| Compound | Symmetry | Case | Functional | E_g (RPBE) [eV] |
|---|---|---|---|---|
| Ti3ON | R-3, rhombohedral | compare: mixture | RPBE | 0.00 |